Calculated properties

r2SCAN+rVV10 gives RbKAgSeCl in P63mc a computed electronic band gap of 0.99 eV. HSE06 gives monoclinic In6 Ir1 Li9 Mg1 Pd7 in #3 a computed electronic band gap of 0.00 eV. HSE06 gives triclinic Ge3 Li2 Na1 S5 Se1 in #2 a computed electronic band gap of 2.88 eV. DD-RSH-CAM with spin-orbit coupling gives monoclinic Cl2 S1 Sc2 Se1 in #13 a computed electronic band gap of 3.40 eV. HSE06 predicts that monoclinic K7 Sb1 Sc8 Se18 in #12 has a computed electronic band gap of 0.49 eV. r²SCAN gives CsLa3Ni8Ge8 in P2/c a computed electronic band gap of 0.00 eV. HSE06 predicts that monoclinic Ca1 N2 W1 in #11 has a computed electronic band gap of 0.00 eV. r²SCAN predicts that triclinic Al9 Cu3 Ga2 O18 in #2 has a computed electronic band gap of 2.40 eV. HSE06 gives trigonal Al1 C3 F1 N1 Si3 in #164 a computed electronic band gap of 1.75 eV. HSE06 predicts that tetragonal Ba1 K1 O6 Po1 Sc1 in #129 has a computed electronic band gap of 2.66 eV. HSE06 gives orthorhombic Al1 Be1 Cu2 Li1 Te4 in #62 a computed electronic band gap of 1.27 eV. HSE06+D3 gives trigonal As3 Sb3 Se8 W4 in #143 a computed electronic band gap of 0.80 eV. HSE06 predicts that Li2CaZrF8 in I-4m2 has a computed electronic band gap of 8.79 eV. HSE06 gives monoclinic Ca2 Mg1 Pb2 Sn1 Te6 in #12 a computed electronic band gap of 1.06 eV. HSE06 gives orthorhombic Ge1 Mn1 O4 in #62 a computed electronic band gap of 3.34 eV. HSE06 gives CsCuS4 in P212121 a computed electronic band gap of 2.94 eV. r2SCAN+U gives tetragonal Cr1 Fe3 O6 in #119 a computed electronic band gap of 1.67 eV. r2SCANh gives tetragonal Ag8 Ca3 O48 Pt1 V16 in #75 a computed electronic band gap of 2.57 eV. HSE06 gives monoclinic Ba1 Ir4 Sb10 Sn2 in #12 a computed electronic band gap of 0.25 eV. HSE06 predicts that tetragonal Be2 P2 Sr1 in #139 has a computed electronic band gap of 1.31 eV. HSE06 gives Si2O3Cl2 in C2 a computed electronic band gap of 7.31 eV. PBEsol gives CaPt2Sn3 in Pn-3m a computed electronic band gap of 0.00 eV. HSE06 gives tetragonal Co5 Ge5 Rb1 Sr2 in #129 a computed electronic band gap of 0.00 eV. HSE06 gives cubic Ag1 Ba2 O6 Re1 in #225 a computed electronic band gap of 2.20 eV.